- tetragonal MgZr2Ag(1 1 1) slab (P4/mmm, No. 123): r2SCAN surface energy 1.41 J/m²